Relaxed structures from a DFT study of an As vacancy near the interface of Al2O3 on As-terminated GaAs(001)

They can include metastable forms and reference structures, such as a clean host or a free molecule. Learned potentials proposed many of the starting structures, and made any amorphous part.

A periodic cell (Al56As55Ga48H4O78, charge +1), relaxed in r2SCAN:
241
Lattice="11.3358 0 0 0 11.3358 0 -0.0883 -0.3394 31.3893" pbc="T T T"
As 9.634 3.513 0.077
As 3.625 3.567 0.292
As 1.129 6.578 0.288
As 0.868 0.441 0.399
As 7.52 7.356 0.354
H 0.065 5.52 0.532
As 10.315 10.065 0.578
As 4.849 10.194 0.756
As 6.559 0.626 0.938
Ga 8.569 5.326 1.409
Ga 11.165 2.564 1.656
Ga 2.71 5.323 1.708
Ga 5.372 2.715 1.768
Ga 0.038 8.115 1.823
Ga 5.892 8.247 1.93
Ga 2.758 11.067 1.91
Ga 8.572 10.989 2.101
As 7.07 4.004 3.019
As 9.831 6.725 3.131
As 4.238 6.786 3.08
As 1.343 3.888 3.188
As 4.132 1.213 3.318
As 9.925 1.209 3.331
As 1.438 9.531 3.269
As 7.129 9.635 3.518
Ga 5.623 5.327 4.501
Ga 11.285 5.352 4.543
Ga 8.36 2.586 4.607
Ga 2.872 8.128 4.631
Ga 0.002 11.015 4.647
Ga 2.743 2.583 4.734
Ga 8.556 8.108 4.713
Ga 5.613 11.171 4.776
As 9.879 3.915 6.019
As 1.377 6.74 5.995
As 6.984 6.735 6.034
As 1.379 1.087 6.099
As 4.26 3.987 6.07
As 4.224 9.607 6.06
As 9.924 9.605 6.074
As 7.003 1.313 6.217
Ga 8.697 5.589 7.235
Ga 2.792 5.376 7.424
Ga 0.041 8.198 7.435
Ga 8.43 11.034 7.425
Ga 11.307 2.517 7.483
Ga 5.616 8.189 7.484
Ga 2.843 11.038 7.492
Ga 5.712 2.903 7.813
As 9.902 1.044 8.856
As 4.276 1.15 8.876
As 1.425 3.895 8.863
As 4.241 6.71 8.862
As 9.945 6.792 8.89
As 1.451 9.554 8.881
As 7.071 9.581 8.865
Ga 5.697 4.981 9.922
Ga 2.798 2.439 10.324
Ga -0.003 5.286 10.253
Ga 2.835 8.114 10.321
Ga 8.432 8.117 10.301
Ga -0.029 10.895 10.297
Ga 5.641 11.005 10.258
Ga 8.66 2.25 10.522
As 7.016 6.545 11.539
As 4.254 3.913 11.633
As 1.373 0.989 11.674
As 9.85 3.959 11.701
As 1.382 6.688 11.697
As 9.851 9.513 11.717
As 4.247 9.578 11.671
As 7.042 1.014 11.775
Ga 11.253 2.402 13.015
Ga 5.689 8.097 12.971
Ga 5.661 2.566 13.1
Ga 2.826 5.291 13.115
Ga 11.253 8.052 13.105
Ga 2.831 10.964 13.131
Ga 8.39 5.323 13.2
Ga 8.498 10.915 13.227
As 1.37 3.748 14.392
As 1.374 9.46 14.441
As 9.939 1.058 14.534
As 4.255 1.152 14.456
As 4.295 6.778 14.465
As 9.879 6.691 14.627
As 7.02 9.448 14.555
As 7.028 3.868 14.666
Ga 11.218 5.005 15.865
Ga 2.835 8.15 15.892
Ga 0.108 10.938 15.895
Ga 5.659 11.075 15.857
Ga 2.792 2.459 15.962
Ga 5.481 5.286 16.012
Ga 8.519 2.404 16.069
Ga 8.528 8.184 16.108
As 1.907 6.045 16.968
As 9.569 10.107 17.127
As 3.704 10.17 17.135
As 1.851 0.586 17.369
As 3.682 4.317 17.407
As 7.029 0.978 17.5
As 10.124 3.567 17.472
As 7.04 6.662 17.493
H 5.914 2.052 17.646
H 1.437 6.304 18.383
Al 8.703 5.191 18.578
Al 10.034 9.83 19.407
Al 4.243 10.249 19.493
O 9.737 6.1 19.677
Al 6.394 7.381 19.718
O 10.899 8.319 19.95
O 5.067 8.72 20.007
O 5.313 0.277 20.085
O 8.191 4.319 20.135
O 8.406 10.124 20.112
O 2.235 7.48 20.221
O 2.574 10.302 20.164
Al 7.263 0.109 20.303
O 2.724 1.972 20.256
Al 1.477 0.558 20.419
O 5.475 3.237 20.413
O 5.127 6.245 20.445
Al 1.189 9.063 20.386
O 0.062 10.644 20.398
O 8.246 1.589 20.552
Al 4.441 1.783 20.572
O 0.257 1.951 20.603
O 0.355 4.622 20.611
Al 3.941 7.541 20.702
Al 7.242 3.059 20.809
O 2.843 4.672 20.797
Al 1.548 5.901 20.782
O 7.746 7.734 20.783
Al 1.533 3.257 20.931
Al 9.888 4.747 20.917
Al 9.594 7.409 20.907
Al 4.592 4.687 21.131
Al 9.98 1.649 21.28
Al 7.872 9.22 21.864
O 9.691 3.259 22.06
O 9.608 8.89 22.144
O 7.205 10.905 22.121
O 9.737 6.047 22.163
O 1.066 9.048 22.164
O 1.776 0.607 22.284
O 4.4 1.693 22.343
O 3.766 7.709 22.437
Al 10.933 10.112 22.388
O 10.142 0.392 22.492
O 1.327 6.362 22.501
O 7.009 2.905 22.587
O 4.846 4.522 22.85
O 1.483 3.437 22.879
O 4.151 10.236 22.947
Al 3.409 0.383 23.026
Al 2.073 7.906 23.019
O 6.685 8.509 23.165
Al 4.942 8.799 23.266
Al 5.447 2.607 23.444
Al 8.568 3.058 23.415
Al 1.347 1.794 23.565
Al 1.314 5.053 23.694
Al 7.511 0.217 23.753
Al 9.537 5.934 23.889
O 8.637 1.543 24.229
O 11.207 10.327 24.191
O 6.011 0.935 24.365
O 8.497 4.507 24.368
Al 10.047 0.405 24.533
O 2.743 1.131 24.499
O 8.756 7.389 24.46
O -0.035 1.8 24.602
Al 4.605 5.057 24.586
O 11.102 5.366 24.639
O 2.761 5.606 24.582
O 8.657 10.409 24.565
O 2.064 8.48 24.676
Al 6.743 7.661 24.824
O 4.93 8.235 24.94
O 4.963 3.322 24.952
O 6.289 5.929 25.021
Al 9.119 8.884 25.347
Al 0.783 9.518 25.404
Al 7.504 4.89 25.837
Al 3.493 9.001 25.809
Al 5.612 0.368 26.001
O 4.251 10.597 25.954
Al 2.855 0.547 26.188
O 7.575 8.511 26.275
O 10.73 8.751 26.299
Al -0.016 1.994 26.378
Al 2.734 6.04 26.371
O 1.909 10.35 26.404
O 10.307 0.525 26.51
O 4.148 5.043 26.486
Al 10.825 5.123 26.467
O 8.994 5.623 26.614
Al 4.735 3.392 26.729
O 4.459 1.52 26.842
O 1.704 1.872 26.828
O 6.989 0.061 26.935
O 10.625 3.474 26.964
O 6.56 3.841 26.971
O 1.136 5.623 26.959
O 3.173 7.686 26.974
Al 7.715 8.409 28.004
Al 11.12 8.697 28.115
Al 10.33 0.332 28.281
O 3.775 3.163 28.433
Al 8.841 5.66 28.392
O 7.435 6.746 28.525
Al 1.714 2.366 28.574
O 9.411 8.62 28.632
Al 6.944 0.145 28.651
Al 4.447 1.407 28.747
Al 6.82 3.579 28.743
O 10.554 5.521 28.686
O 1.044 7.63 28.687
O 0.195 10.355 28.68
O 11.198 1.787 28.753
Al 2.963 7.718 28.768
O 8.494 4.022 28.888
Al 1.05 5.748 28.889
O 5.141 -0.229 29.006
O 6.242 1.937 29
O 8.803 0.031 29.124
O 2.662 0.906 29.085
Al 10.544 3.553 29.076
O 2.912 5.908 29.082
O 1.07 3.909 29.152
O 7.111 9.546 29.238
O 4.844 7.803 29.309
O 5.675 4.872 29.417
O 2.941 9.441 29.393
Al 3.912 4.504 29.635
Al 1.751 10.76 29.568
Al 6.11 6.585 29.765
Al 4.757 9.56 29.751
Al 8.804 9.747 29.965
H 6.851 0.449 30.872

A periodic cell (Al56As55Ga48H4O78, charge +1), relaxed in r2SCAN:
241
Lattice="11.3358 0 0 0 11.3358 0 -0.0883 -0.3394 31.3893" pbc="T T T"
As 9.679 3.478 0.091
As 3.645 3.538 0.288
As 1.167 6.551 0.297
As 7.551 7.312 0.338
As 0.896 0.405 0.397
H 0.101 5.491 0.527
As 10.341 10.031 0.569
As 4.876 10.152 0.759
As 6.584 0.59 0.94
Ga 8.601 5.288 1.408
Ga 11.223 2.528 1.663
Ga 2.739 5.286 1.72
Ga 5.396 2.683 1.762
Ga 0.065 8.083 1.824
Ga 5.924 8.187 1.915
Ga 2.784 11.03 1.906
Ga 8.605 10.955 2.097
As 7.09 3.978 3.016
As 4.271 6.736 3.094
As 9.871 6.678 3.129
As 1.409 3.846 3.222
As 4.158 1.178 3.314
As 9.968 1.175 3.319
As 1.47 9.494 3.268
As 7.168 9.566 3.488
Ga -0.007 5.312 4.549
Ga 5.648 5.279 4.534
Ga 8.399 2.558 4.575
Ga 2.897 8.082 4.631
Ga 0.045 10.988 4.643
Ga 8.591 8.057 4.707
Ga 5.628 11.079 4.713
Ga 2.839 2.564 4.793
As 9.897 3.892 6.006
As 1.442 6.674 6.015
As 7.004 6.71 6.048
As 9.986 9.537 6.049
As 1.407 1.075 6.099
As 7.081 1.154 6.097
As 4.233 9.577 6.055
As 4.42 3.901 6.192
Ga 8.724 5.563 7.234
Ga 0.086 8.152 7.434
Ga 8.526 10.984 7.389
Ga 11.286 2.465 7.48
Ga 2.841 5.274 7.452
Ga 5.667 8.209 7.48
Ga 2.855 11.022 7.489
Ga 6.008 2.606 7.826
As 4.185 6.792 8.843
As 4.284 1.134 8.875
As 9.815 1.098 8.863
As 1.368 3.903 8.865
As 9.938 6.798 8.889
As 1.401 9.601 8.879
As 7.063 9.636 8.858
Ga 8.085 2.556 9.94
Ga 2.777 2.468 10.262
Ga 11.245 5.268 10.296
Ga 2.747 8.173 10.337
Ga 8.45 8.204 10.254
Ga 5.609 11.021 10.314
Ga 11.245 10.984 10.275
Ga 5.395 5.569 10.509
As 9.631 3.89 11.525
As 1.343 1.049 11.652
As 7.051 1.107 11.68
As 4.173 3.909 11.71
As 1.327 6.697 11.696
As 7.084 6.773 11.718
As 4.187 9.603 11.69
As 9.841 9.569 11.713
Ga 11.117 2.457 12.903
Ga 5.675 2.552 13.095
Ga 11.218 8.086 13.102
Ga 5.631 8.24 13.088
Ga 2.778 11.015 13.126
Ga 2.737 5.328 13.17
Ga 8.418 5.291 13.194
Ga 8.459 11.011 13.164
As 4.209 1.198 14.449
As 1.253 3.765 14.356
As 1.336 9.498 14.438
As 9.906 1.105 14.507
As 4.251 6.815 14.488
As 9.846 6.721 14.621
As 7.006 9.572 14.586
As 6.993 3.9 14.662
Ga 2.717 2.498 15.928
Ga 11.172 5.043 15.869
Ga 2.789 8.193 15.904
Ga 0.068 10.982 15.88
Ga 5.616 11.156 15.882
Ga 5.445 5.312 16.018
Ga 8.49 2.438 16.057
Ga 8.495 8.227 16.098
As 1.859 6.08 16.965
As 9.545 10.141 17.127
As 3.669 10.213 17.135
As 1.809 0.623 17.364
As 3.622 4.339 17.386
As 6.999 1.042 17.515
As 10.099 3.583 17.468
As 7.025 6.681 17.487
H 5.904 2.132 17.673
H 1.378 6.317 18.38
Al 8.686 5.202 18.578
Al 10.024 9.842 19.403
Al 4.231 10.259 19.489
O 9.73 6.104 19.674
Al 6.384 7.391 19.713
O 10.887 8.328 19.939
O 5.054 8.726 19.997
O 5.307 0.281 20.089
O 8.18 4.329 20.139
O 8.395 10.131 20.11
O 2.226 7.483 20.217
O 2.562 10.308 20.16
Al 7.255 0.117 20.311
O 2.72 1.974 20.257
Al 1.47 0.562 20.421
O 5.47 3.244 20.418
O 5.121 6.251 20.442
Al 1.179 9.066 20.381
O 0.052 10.65 20.401
O 8.242 1.593 20.558
Al 4.436 1.789 20.575
O 0.252 1.955 20.606
O 0.351 4.624 20.609
Al 3.933 7.546 20.695
Al 7.237 3.065 20.812
O 2.841 4.675 20.798
Al 1.545 5.903 20.78
O 7.738 7.739 20.779
Al 1.53 3.26 20.931
Al 9.882 4.751 20.912
Al 9.588 7.415 20.901
Al 4.589 4.694 21.138
Al 9.976 1.653 21.284
Al 7.867 9.222 21.863
O 9.687 3.265 22.06
O 9.602 8.894 22.14
O 7.202 10.907 22.125
O 9.734 6.052 22.158
O 1.059 9.046 22.159
O 1.774 0.606 22.284
O 4.398 1.693 22.346
O 3.762 7.711 22.431
Al 10.928 10.114 22.386
O 10.138 0.395 22.495
O 1.329 6.361 22.5
O 7.007 2.906 22.592
O 1.485 3.435 22.877
O 4.845 4.529 22.855
O 4.152 10.234 22.944
Al 3.409 0.379 23.023
Al 2.07 7.909 23.014
O 6.684 8.507 23.166
Al 4.94 8.795 23.265
Al 5.449 2.599 23.449
Al 8.567 3.059 23.418
Al 1.35 1.792 23.567
Al 1.32 5.05 23.691
Al 7.515 0.216 23.756
Al 9.539 5.934 23.883
O 8.639 1.544 24.232
O 11.208 10.325 24.189
O 6.014 0.931 24.368
O 8.502 4.508 24.372
Al 10.05 0.404 24.535
O 2.745 1.124 24.498
O 8.76 7.385 24.461
O -0.031 1.797 24.605
Al 4.608 5.054 24.592
O 11.105 5.36 24.63
O 2.762 5.599 24.588
O 8.659 10.407 24.567
O 2.064 8.478 24.672
Al 6.743 7.658 24.824
O 4.928 8.227 24.937
O 4.963 3.317 24.954
O 6.294 5.926 25.03
Al 9.122 8.881 25.348
Al 0.784 9.515 25.401
Al 7.514 4.889 25.845
Al 3.491 8.993 25.809
Al 5.619 0.357 26.002
O 4.256 10.587 25.952
Al 2.862 0.539 26.187
O 7.577 8.506 26.275
O 10.735 8.746 26.297
Al -0.009 1.984 26.382
Al 2.734 6.028 26.377
O 1.915 10.341 26.403
O 10.314 0.515 26.51
O 4.151 5.034 26.489
Al 10.831 5.107 26.451
O 9.012 5.612 26.625
Al 4.742 3.382 26.731
O 4.468 1.509 26.842
O 1.713 1.862 26.827
O 6.996 0.048 26.936
O 10.635 3.465 26.965
O 6.569 3.832 26.971
O 1.13 5.616 26.961
O 3.173 7.676 26.973
Al 7.723 8.39 28.002
Al 11.128 8.683 28.114
Al 10.34 0.319 28.282
O 3.782 3.148 28.431
Al 8.855 5.642 28.406
O 7.442 6.725 28.516
Al 1.726 2.351 28.572
O 9.419 8.6 28.63
Al 6.953 0.13 28.651
Al 4.457 1.391 28.748
Al 6.829 3.563 28.743
O 10.561 5.501 28.727
O 1.05 7.616 28.692
O 0.204 10.341 28.678
O 11.209 1.774 28.751
Al 2.972 7.703 28.769
O 8.502 4.004 28.9
Al 1.056 5.733 28.894
O 5.153 -0.245 29.01
O 6.252 1.921 28.999
O 8.814 0.012 29.123
O 2.672 0.889 29.079
Al 10.56 3.541 29.093
O 2.92 5.891 29.075
O 1.086 3.893 29.153
O 7.12 9.526 29.239
O 4.856 7.782 29.308
O 5.68 4.853 29.413
O 2.957 9.424 29.39
Al 3.918 4.487 29.634
Al 1.764 10.741 29.562
Al 6.121 6.563 29.759
Al 4.773 9.54 29.751
Al 8.815 9.727 29.963
H 6.879 0.405 30.873

A periodic cell (Al56As55Ga48H4O78, charge +1), relaxed in r2SCAN:
241
Lattice="11.3358 0 0 0 11.3358 0 -0.0883 -0.3394 31.3893" pbc="T T T"
As 9.639 3.475 0.069
As 3.619 3.539 0.289
As 1.111 6.539 0.278
As 7.531 7.318 0.335
As 0.873 0.401 0.384
H 0.038 5.487 0.514
As 10.32 10.022 0.561
As 4.857 10.167 0.745
As 6.57 0.596 0.938
Ga 8.568 5.285 1.406
Ga 11.184 2.519 1.635
Ga 2.681 5.285 1.708
Ga 5.382 2.697 1.755
Ga 0.03 8.075 1.82
Ga 5.889 8.203 1.896
Ga 2.758 11.029 1.892
Ga 8.575 10.928 2.098
As 7.071 3.984 3.013
As 4.213 6.768 3.043
As 9.831 6.682 3.131
As 1.317 3.86 3.202
As 4.131 1.183 3.288
As 9.956 1.15 3.29
As 1.439 9.495 3.256
As 7.138 9.545 3.499
Ga 8.438 2.561 4.547
Ga 5.625 5.367 4.47
Ga 11.237 5.305 4.589
Ga 2.857 8.09 4.626
Ga 0.015 10.973 4.642
Ga 2.752 2.557 4.714
Ga 8.548 8.019 4.745
Ga 5.602 11.084 4.69
As 7.072 1.18 6.046
As 4.288 3.982 6.022
As 1.381 6.689 6.005
As 4.215 9.586 6.04
As 1.384 1.075 6.084
As 9.79 3.926 6.059
As 7.004 6.647 6.064
As 9.935 9.545 6.059
Ga 11.272 2.518 7.415
Ga 2.8 5.308 7.425
Ga 11.285 8.067 7.449
Ga 5.664 8.183 7.413
Ga 8.459 10.991 7.391
Ga 5.973 2.874 7.5
Ga 8.077 4.959 7.539
Ga 2.869 11.055 7.48
As 9.905 1.044 8.826
As 4.382 1.245 8.784
As 1.376 3.9 8.845
As 9.74 6.598 8.771
As 4.188 6.798 8.818
As 1.396 9.55 8.829
As 7.066 9.589 8.844
Ga 2.827 2.476 10.217
Ga 11.267 5.343 10.205
Ga 8.508 8.141 10.208
Ga 5.645 11.053 10.213
Ga 2.778 8.192 10.311
Ga -0.014 10.929 10.27
Ga 8.675 2.282 10.476
Ga 5.437 5.582 10.459
As 1.406 1.043 11.625
As 4.238 9.64 11.645
As 7.048 1.055 11.741
As 4.219 3.916 11.674
As 9.842 3.99 11.692
As 1.359 6.712 11.668
As 7.115 6.771 11.71
As 9.865 9.545 11.688
Ga 11.265 2.437 12.98
Ga 5.698 2.591 13.11
Ga 2.782 5.339 13.134
Ga 11.258 8.091 13.088
Ga 5.665 8.254 13.055
Ga 2.828 11.018 13.109
Ga 8.507 10.957 13.195
Ga 8.426 5.333 13.252
As 4.253 1.2 14.45
As 1.351 3.78 14.398
As 1.378 9.504 14.425
As 9.955 1.089 14.509
As 4.285 6.83 14.464
As 9.898 6.742 14.642
As 7.034 9.548 14.6
As 7.03 3.903 14.683
Ga 11.22 5.049 15.878
Ga 2.829 8.199 15.892
Ga 0.115 10.976 15.885
Ga 5.658 11.156 15.882
Ga 2.791 2.503 15.961
Ga 5.477 5.337 16.013
Ga 8.538 2.428 16.062
Ga 8.536 8.23 16.124
As 1.906 6.092 16.969
As 3.708 10.214 17.134
As 9.584 10.151 17.134
As 1.853 0.625 17.365
As 3.679 4.363 17.405
As 7.035 1.044 17.513
As 10.137 3.59 17.469
As 7.051 6.689 17.495
H 5.944 2.139 17.661
H 1.427 6.342 18.381
Al 8.705 5.199 18.581
Al 10.032 9.841 19.414
Al 4.242 10.257 19.495
O 9.74 6.103 19.682
Al 6.392 7.389 19.722
O 10.894 8.326 19.946
O 5.061 8.723 20.003
O 5.319 0.282 20.088
O 8.193 4.32 20.133
O 8.399 10.127 20.111
O 2.231 7.48 20.223
O 2.571 10.305 20.159
Al 7.263 0.113 20.324
O 2.727 1.973 20.26
Al 1.478 0.56 20.429
O 5.477 3.242 20.417
O 5.128 6.25 20.446
Al 1.187 9.065 20.387
O 0.062 10.649 20.405
O 8.249 1.59 20.561
Al 4.443 1.787 20.578
O 0.258 1.954 20.607
O 0.357 4.622 20.614
Al 3.938 7.544 20.702
Al 7.244 3.063 20.812
O 2.846 4.673 20.801
Al 1.549 5.901 20.79
O 7.746 7.735 20.786
Al 1.535 3.258 20.938
Al 9.89 4.75 20.922
Al 9.595 7.413 20.91
Al 4.595 4.692 21.138
Al 9.983 1.652 21.288
Al 7.871 9.217 21.873
O 9.691 3.262 22.064
O 9.608 8.893 22.144
O 7.209 10.904 22.13
O 9.738 6.049 22.167
O 1.065 9.046 22.163
O 1.779 0.608 22.288
O 4.402 1.694 22.347
O 3.764 7.709 22.437
Al 10.935 10.113 22.393
O 10.144 0.393 22.496
O 1.327 6.36 22.507
O 7.01 2.904 22.59
O 1.485 3.435 22.883
O 4.849 4.525 22.855
O 4.158 10.236 22.93
Al 3.414 0.381 23.028
Al 2.071 7.905 23.021
O 6.682 8.506 23.166
Al 4.94 8.797 23.268
Al 5.45 2.604 23.449
Al 8.569 3.057 23.421
Al 1.351 1.791 23.573
Al 1.314 5.05 23.701
Al 7.515 0.215 23.763
Al 9.537 5.931 23.894
O 8.64 1.541 24.233
O 11.213 10.328 24.193
O 6.013 0.932 24.367
O 8.495 4.505 24.371
Al 10.051 0.403 24.541
O 2.747 1.124 24.501
O 8.755 7.386 24.459
O -0.032 1.798 24.608
Al 4.605 5.053 24.593
O 11.101 5.361 24.642
O 2.762 5.601 24.588
O 8.661 10.404 24.567
O 2.064 8.48 24.675
Al 6.74 7.656 24.825
O 4.927 8.23 24.939
O 4.959 3.317 24.954
O 6.288 5.925 25.027
Al 9.118 8.878 25.351
Al 0.783 9.515 25.407
Al 7.504 4.886 25.844
Al 3.49 8.995 25.814
O 4.254 10.59 25.948
Al 5.614 0.362 26.003
Al 2.858 0.541 26.192
O 7.57 8.508 26.272
O 10.731 8.743 26.296
Al -0.014 1.985 26.388
Al 2.733 6.028 26.379
O 1.915 10.342 26.407
O 10.309 0.513 26.506
O 4.149 5.034 26.49
Al 10.824 5.114 26.474
O 8.996 5.617 26.616
Al 4.734 3.383 26.732
O 4.462 1.511 26.843
O 1.709 1.867 26.825
O 6.994 0.054 26.932
O 10.62 3.464 26.965
O 6.56 3.83 26.971
O 1.135 5.611 26.963
O 3.171 7.676 26.973
Al 7.709 8.391 28
Al 11.118 8.679 28.115
Al 10.332 0.315 28.278
O 3.769 3.149 28.433
Al 8.84 5.649 28.397
O 7.426 6.727 28.51
Al 6.946 0.133 28.649
Al 1.723 2.356 28.573
O 9.407 8.598 28.624
Al 4.448 1.393 28.75
O 11.203 1.771 28.739
Al 6.819 3.565 28.745
O 10.553 5.507 28.688
O 1.044 7.616 28.688
O 0.195 10.338 28.671
Al 2.965 7.704 28.768
O 8.492 4.012 28.89
Al 1.048 5.735 28.9
O 5.145 -0.244 28.999
O 6.242 1.924 29
O 8.805 0.011 29.118
O 2.664 0.888 29.075
Al 10.546 3.536 29.079
O 2.912 5.894 29.082
O 1.071 3.894 29.152
O 7.108 9.529 29.233
O 4.846 7.785 29.302
O 5.668 4.853 29.414
O 2.948 9.425 29.382
Al 3.906 4.488 29.64
Al 1.754 10.74 29.557
Al 4.765 9.543 29.743
Al 6.108 6.565 29.757
Al 8.802 9.725 29.96
H 6.879 0.399 30.874

A periodic cell (Al56As55Ga48H4O78, charge +1), relaxed in r2SCAN:
241
Lattice="11.3358 0 0 0 11.3358 0 -0.0883 -0.3394 31.3893" pbc="T T T"
As 9.61 3.479 0.07
As 3.588 3.557 0.308
As 1.102 6.561 0.298
As 7.513 7.313 0.343
As 0.843 0.406 0.397
H 0.031 5.502 0.513
As 10.286 10.035 0.59
As 4.83 10.158 0.755
As 6.532 0.597 0.95
Ga 8.557 5.291 1.417
Ga 11.133 2.521 1.647
Ga 2.648 5.291 1.741
Ga 5.345 2.698 1.766
Ga -0.001 8.075 1.845
Ga 5.862 8.183 1.897
Ga 2.725 11.019 1.896
Ga 8.538 10.954 2.12
As 7.053 3.981 3.019
As 4.203 6.749 3.082
As 1.232 3.876 3.218
As 9.804 6.68 3.164
As 4.089 1.181 3.291
As 9.905 1.18 3.334
As 1.408 9.496 3.273
As 7.115 9.526 3.49
Ga 5.66 5.361 4.501
Ga 8.412 2.634 4.611
Ga 2.826 8.078 4.634
Ga 2.654 2.541 4.677
Ga 11.16 5.294 4.673
Ga 5.561 11.039 4.651
Ga 11.31 10.982 4.65
Ga 8.521 8.023 4.77
As 7.077 1.108 6.021
As 4.181 3.997 5.977
As 1.367 6.681 6.028
As 4.169 9.59 6.036
As 1.324 1.082 6.102
As 6.996 6.666 6.114
As 9.919 9.55 6.076
As 9.665 3.993 6.225
Ga 5.354 2.289 7.181
Ga 11.232 2.545 7.449
Ga 5.599 8.184 7.417
Ga 2.796 5.351 7.495
Ga 11.309 8.1 7.457
Ga 2.748 10.971 7.474
Ga 8.458 10.958 7.463
Ga 8.079 5.242 7.859
As 9.907 1.045 8.857
As 4.209 1.057 8.891
As 1.386 3.893 8.867
As 4.281 6.735 8.866
As 9.845 6.712 8.865
As 1.4 9.499 8.881
As 7.071 9.537 8.864
Ga 6.027 5.295 9.936
Ga -0.018 5.345 10.248
Ga 2.855 2.546 10.306
Ga 2.862 8.133 10.318
Ga 8.544 8.17 10.315
Ga 0.022 10.943 10.298
Ga 5.703 10.99 10.258
Ga 8.711 2.291 10.53
As 4.435 4.01 11.505
As 1.444 1.054 11.652
As 9.891 3.992 11.726
As 1.419 6.706 11.689
As 7.124 6.721 11.671
As 4.266 9.614 11.672
As 9.92 9.579 11.736
As 7.077 1.049 11.758
Ga -0.021 2.445 13.016
Ga 2.93 5.319 13.046
Ga 5.72 8.205 13.033
Ga 5.705 2.621 13.065
Ga -0.027 8.088 13.106
Ga 2.869 11.018 13.128
Ga 8.454 5.365 13.244
Ga 8.545 10.968 13.229
As 4.302 1.212 14.441
As 1.455 3.798 14.361
As 1.42 9.504 14.44
As 9.992 1.103 14.533
As 4.34 6.817 14.462
As 9.942 6.743 14.648
As 7.067 9.531 14.591
As 7.067 3.901 14.664
Ga -0.039 5.052 15.849
Ga 2.881 8.192 15.888
Ga 0.151 10.978 15.896
Ga 5.704 11.157 15.871
Ga 2.839 2.506 15.954
Ga 5.527 5.324 16.007
Ga 8.57 2.449 16.067
Ga 8.573 8.232 16.124
As 1.966 6.086 16.972
As 3.75 10.219 17.126
As 9.611 10.158 17.136
As 1.894 0.631 17.362
As 3.733 4.355 17.409
As 7.069 1.048 17.515
As 10.191 3.609 17.451
As 7.083 6.691 17.494
H 5.968 2.135 17.662
H 1.473 6.327 18.382
Al 8.744 5.206 18.569
Al 10.05 9.847 19.414
Al 4.261 10.263 19.49
O 9.759 6.111 19.686
Al 6.41 7.393 19.718
O 10.911 8.334 19.953
O 5.079 8.729 20.004
O 5.334 0.289 20.089
O 8.223 4.314 20.117
O 8.418 10.132 20.115
O 2.248 7.489 20.226
O 2.589 10.312 20.157
Al 7.28 0.118 20.316
O 2.742 1.981 20.262
Al 1.494 0.567 20.426
O 5.493 3.249 20.418
O 5.145 6.256 20.448
Al 1.204 9.073 20.387
O 0.079 10.656 20.406
O 8.266 1.594 20.566
Al 4.459 1.794 20.576
O 0.272 1.96 20.608
O 0.371 4.629 20.616
Al 3.956 7.552 20.703
Al 7.262 3.069 20.806
O 2.859 4.681 20.802
Al 1.563 5.909 20.785
O 7.76 7.741 20.79
Al 1.549 3.265 20.936
Al 9.905 4.755 20.921
Al 9.609 7.42 20.912
Al 4.608 4.698 21.136
Al 9.998 1.658 21.289
Al 7.884 9.224 21.873
O 9.706 3.269 22.068
O 9.621 8.898 22.15
O 7.219 10.909 22.128
O 9.744 6.053 22.167
O 1.081 9.056 22.165
O 1.792 0.614 22.287
O 4.414 1.701 22.347
O 3.777 7.715 22.439
Al 10.948 10.119 22.392
O 10.159 0.399 22.499
O 1.338 6.368 22.504
O 7.022 2.916 22.587
O 1.495 3.44 22.883
O 4.857 4.529 22.856
O 4.165 10.242 22.945
Al 3.425 0.39 23.03
Al 2.084 7.912 23.02
O 6.693 8.512 23.171
Al 4.951 8.804 23.271
Al 5.459 2.619 23.445
Al 8.579 3.062 23.42
Al 1.358 1.796 23.57
Al 1.321 5.055 23.695
Al 7.52 0.221 23.761
Al 9.54 5.936 23.891
O 8.647 1.546 24.231
O 11.22 10.33 24.195
O 6.02 0.94 24.369
O 8.502 4.509 24.375
Al 10.058 0.407 24.536
O 2.753 1.131 24.504
O 8.759 7.388 24.464
O -0.024 1.802 24.609
Al 4.608 5.058 24.595
O 11.107 5.365 24.637
O 2.765 5.606 24.589
O 8.666 10.411 24.569
O 2.071 8.482 24.678
Al 6.747 7.66 24.828
O 4.934 8.234 24.943
O 4.964 3.322 24.956
O 6.292 5.928 25.033
Al 9.122 8.884 25.351
Al 0.788 9.517 25.409
Al 7.508 4.888 25.847
Al 3.496 8.997 25.815
Al 5.615 0.368 26.002
O 4.255 10.594 25.953
Al 2.858 0.543 26.191
O 7.577 8.512 26.277
O 10.733 8.749 26.3
Al -0.011 1.99 26.387
Al 2.73 6.032 26.379
O 1.915 10.346 26.412
O 10.311 0.521 26.51
O 4.145 5.036 26.496
Al 10.826 5.114 26.46
O 9.003 5.62 26.622
Al 4.734 3.386 26.734
O 4.461 1.516 26.847
O 1.71 1.868 26.833
O 6.99 0.058 26.937
O 10.626 3.469 26.966
O 6.559 3.834 26.976
O 1.129 5.618 26.965
O 3.17 7.679 26.977
Al 7.712 8.397 28.005
Al 11.117 8.687 28.116
Al 10.33 0.325 28.281
O 3.763 3.15 28.444
Al 8.841 5.651 28.401
O 7.427 6.731 28.516
Al 1.722 2.36 28.579
O 9.408 8.605 28.633
Al 6.942 0.136 28.653
Al 6.815 3.568 28.749
O 10.55 5.508 28.714
O 1.039 7.62 28.691
O 0.189 10.345 28.679
Al 4.444 1.394 28.752
O 11.2 1.779 28.751
Al 2.958 7.708 28.771
O 8.488 4.014 28.89
Al 1.043 5.739 28.898
O 5.14 -0.242 29.007
O 6.237 1.926 29.007
O 8.802 0.022 29.122
O 2.659 0.892 29.091
Al 10.545 3.544 29.087
O 2.904 5.899 29.089
O 1.07 3.9 29.159
O 7.11 9.535 29.239
O 4.841 7.79 29.306
O 5.66 4.854 29.42
O 2.938 9.429 29.391
Al 3.896 4.492 29.648
Al 1.745 10.747 29.567
Al 4.753 9.546 29.749
Al 6.102 6.566 29.756
Al 8.802 9.738 29.963
H 6.845 0.406 30.889
